{"compound": "Ba2ZrTiO6", "space_group": "Fm-3m", "system": "-1% isotropic strain within the (001) plane", "method": "GGA-PBE", "calculated smallest direct gap [eV]": 2.430}